DFT results

Crystal  Case  Theory  Remark  Result
cleavage of the Zr–O bond by aqueous OH⁻ in the Zr(OH)3-OZr(OH)3 cluster model of ZrO2  hydrolysis reaction, 6 additional explicit waters, etchant concentration 1 mol/L  ωB97M-V/SMD//B3LYP-D4  this method missed its lab check; the metal has fewer neighbors than in many solids, so may react far more easily than its film; the metal may hold too few waters; ωB97M-V's barriers on metals are below measured ones; forms with a further bridge, which can be much lower, were left out  Gibbs energy barrier at 25 °C (largest rise from the reactants or any minimum reached first) 47.9 kJ/mol; log10 of the Eyring rate per bond in s⁻¹ (25 °C, 1 mol/L of etchant) 4.4
Si-Si oxidation in Si(OH)3-Si(GeH3)3 (SiGe model cluster) by H2O2(aq)  extra explicit H2O: 3, etchant: 1 mol/L, reaction type: multistep oxidation  ωB97M-V/SMD//B3LYP-D4  this method missed its lab check  Gibbs energy barrier at 25 °C (largest rise from the reactants or any minimum reached first) 98.3 kJ/mol; log10 of the Eyring rate per bond in s⁻¹ (25 °C, 1 mol/L of etchant) -4.4; log10 of the second-order Eyring rate constant per bond in L mol⁻¹ s⁻¹ (25 °C, dilute limit) -4.4
aqueous cleavage of the Si-O bond of Si(OH)2-O in the ring Si(OH)2O(SiH2O)3 (a cluster model of SiO2) by HF with HCl  3 additional explicit water molecules, 1 M preassociated etchant, alternative associative pathway, not the lowest path found  ωB97M-V/C-PCM//B3LYP-D4  this method missed its lab check  Gibbs energy barrier at 25 °C (largest rise from the reactants or any minimum reached first) 65.1 kJ/mol
aqueous oxidation of the Ge-Ge bond of Ge(OGeH3)(GeH3)2-GeH3 (a cluster model of germanium under its native oxide) by HO2⁻  extra explicit H2O: 3, etchant: 1 mol/L, reaction type: multistep oxidation  ωB97M-V/SMD//B3LYP-D4  this method missed its lab check; ωB97M-V's barriers for Ge and SiGe are far above those from measured etch rates  Gibbs energy barrier at 25 °C (largest rise from the reactants or any minimum reached first) 80.0 kJ/mol; log10 of the Eyring rate per bond in s⁻¹ (25 °C, 1 mol/L of etchant) -1.2; log10 of the second-order Eyring rate constant per bond in L mol⁻¹ s⁻¹ (25 °C, dilute limit) -1.2